First-principles data

Within PBEsol ΔSCF on r²SCAN+rVV10 geometries, an N atom (in C12H29N3Ta; bonded to 2 C and Ta, and to Hf of the surface) of the adsorbed product of the step O-H* + Ta(NtBu)(NEt2)3 → O-Ta(NtBu)(NEt2)2* + HNEt2 on hydroxylated monoclinic HfO2 (001) facet with 7.6 μ-OH groups per nm² (surface concentration Γ = 0.95 nm⁻²) (remark: not checked against measurements; the product may have lower forms) is found to have a core-level N 1s binding-energy shift (relative to N bonded to 2 C and Ta in gaseous Ta(NtBu)(NEt2)3) of -0.10 eV.